First-principles data

Ca3MgS4 [P4/mmm, No. 123], Cl_S center | a hydrogen-like model (on r2SCAN+rVV10's band mass) (remark: a hydrogen-like estimate) | ionisation energy of the defect's deepest level with respect to the nearer band edge (HSE06) 0.01 eV | HSE06 donor transition level of the dopant below the conduction-band minimum 0.01 eV
NaCl-type strontium monoxide, Ce_Sr center | the study of a defect in HSE06 (with r2SCAN's lattice and size correction) | ionisation energy of the defect's deepest level with respect to the nearer band edge (HSE06) 2.35 eV
ordered Sb2Te1.5Se1.5 [Cm, No. 8], F_Se center | a hydrogen-like model (on r2SCAN+rVV10's band mass) (remark: a hydrogen-like estimate) | ionisation energy of the defect's deepest level with respect to the nearer band edge (HSE06) 0.00 eV | ionisation energy of the F donor (E_CBM − E_D) from HSE06 0.00 eV
Hg2MoO3(SeO3) [Pbcm, No. 57], H_i center | the study of a defect in HSE06 (with r2SCAN's lattice and size correction) | ionisation energy of the defect's deepest level with respect to the nearer band edge (HSE06) 1.43 eV | HSE06 donor level of H_i below the conduction band minimum 1.43 eV | formation energy of interstitial H⁺ at the valence band maximum (HSE06, relative to H2 gas) -1.35 eV
MgAl2SiN4 [I-42m, No. 121], Ge_Al center | a hydrogen-like model (on r2SCAN's band mass) (remark: a hydrogen-like estimate) | ionisation energy of the defect's deepest level with respect to the nearer band edge (HSE06) 0.08 eV | HSE06 donor transition level of the dopant below the conduction-band minimum 0.08 eV
Ba3V4O13 [C2/c, No. 15], Zr_Ba center | the study of a defect in HSE06 (with r2SCAN's lattice and size correction) | ionisation energy of the defect's deepest level with respect to the nearer band edge (HSE06) 1.80 eV
Mg5CdS6 [C2/m, No. 12], Sb_Cd center | the study of a defect in HSE06 (with r2SCAN's lattice and size correction) | ionisation energy of the defect's deepest level with respect to the nearer band edge (HSE06) 0.46 eV
Mg2CdZnSe4 [I-42m], Br on Se's site | a hydrogen-like model (on r2SCAN+rVV10's band mass) (remark: a hydrogen-like estimate) | ionisation energy of the defect's deepest level with respect to the nearer band edge (HSE06) 0.04 eV | HSE06 donor transition level of the dopant below the conduction-band minimum 0.04 eV